Task: estimate the DFT (r2SCAN) result for Y6ZnTe3S2 [C2/m].
Answer: a-axis lattice constant 7.166 Å, cell length b 12.39 Å and c-axis length 7.405 Å

Task: estimate the r2SCAN-L result for MgZrRh [P4/nmm] (remark: doubtful: it includes the strain energy of another functional's geometry).
Answer: formation enthalpy -0.53 eV atom⁻¹

Q: What does AM05 give for P incorporated on the C sublattice in tetragonal ZrHfCN [I4̄m2] (1 out of 8) (remark: doubtful: it includes the strain energy of another functional's geometry)?
A: The ΔE_sub is 1.24 eV.

Q: What does DFT-PBEsol give for trigonal CrMoWC₃ [P3m1]?
A: The density of states within about 0.2 eV of the Fermi energy is 0.225 states/eV per atom, the Voigt–Reuss–Hill shear modulus is 260.2 GPa, the Hill-averaged Young's modulus is 634.4 GPa, the elastic stiffness c11 is 656.4 GPa, the elastic stiffness c12 is 225.1 GPa and the elastic stiffness c13 is 188.7 GPa.

Q: What does DFT (r2SCAN) give for Te incorporated on the S sublattice (site 1 of 2) in monoclinic CdCu₂SiS₃Se [Cm] (1 out of 12)?
A: The ΔE_sub is 1.24 eV.

Q: What does DFT-PBEsol give for the (001) facet of pyrite-type PbO₂ (8.1-Å-thick slab)?
A: The valence band maximum below the vacuum level is 7.46 eV.

Q: What does BLYP give for the (101) facet of tetragonal InCo₂Nb₂ [P4/mbm] (7.0-Å-thick slab)?
A: The vacuum work function is 3.24 eV.

Q: What does DFT-PBEsol give for the (100) surface of NpAsTe [P4/nmm] (10.1 Å film)?
A: The surface energy σ is 1.07 J/m².